Cu2YLa [Fm-3m] / PET-OMat-S (machine-learned potential) / polycrystalline longitudinal sound velocity 3.710 km s⁻¹ / polycrystalline transverse sound velocity 1.823 km s⁻¹ / θD from the mean sound velocity 215.1 K